Simulation summary

Within HISS+SOC, SrCaU2O8 [P2/m] is found to have a theoretical band gap of 4.2 eV. ordered PtTe0.75Se1.25 [Pm] was studied in r2SCAN meta-GGA, where its theoretical band gap equals 0.0 eV. Within HSE06 hybrid DFT, the (010) surface of Zn5S2SeTe2 [Cm] (8.1 Å film) is found to have a theoretical band gap of 3.0 eV. a (110)-oriented Zr2Ag3 surface [I4/mmm] (9.5 Å film) was studied in DFT-LDA, where its theoretical band gap equals 0.0 eV. Within HSE06 hybrid DFT, a (10-10)-oriented AuCu2InSn4 surface [P-3m1] (11.3 Å film) is found to have a theoretical band gap of 0.0 eV. Sc2PdGa3 [P6_3/mmc] was studied in HSE06 hybrid DFT, where its theoretical band gap equals 0.0 eV. Within SG4, CsScGeBr6 [P312] is found to have a theoretical band gap of 2.7 eV. Within PBE0, Ag2SnS2Se [Cmc2_1] is found to have a theoretical band gap of 1.7 eV. Within r2SCAN meta-GGA, CoAu3Al6 [P3m1] is found to have a theoretical band gap of 0.0 eV. Within r2SCAN meta-GGA, a (110)-oriented HfCrFeAl surface [F-43m] (6.5 Å film) (remark: doubtful: the cell isn't fully relaxed) is found to have a theoretical band gap of 0.0 eV. Within r2SCAN meta-GGA, the (001) surface of PtCuAl4 [C2/m] (7.0 Å film) is found to have a theoretical band gap of 0.0 eV. Within HSEsol, a (100)-oriented ScHfTaO6 surface [P4_2nm] (9.6 Å film) is found to have a theoretical band gap of 5.3 eV. Within HSE06 hybrid DFT, Co2PtTe6 [P-31m] is found to have a theoretical band gap of 0.0 eV. a (101)-oriented Ti6C2N surface [P4_2/mnm] (8.7 Å film) was studied in HSE12s, where its theoretical band gap equals 0.0 eV. Within HSE06 hybrid DFT, VO2 [I4_1/amd] (remark: doubtful) is found to have a theoretical band gap of 1.7 eV. In the lab, VO2 (P21/c) shows a band gap of 0.7 eV (300 K). a (101)-oriented Ag2Al surface [P4/nmm] (11.1 Å film) was studied in HSE06 hybrid DFT, where its theoretical band gap equals 0.0 eV.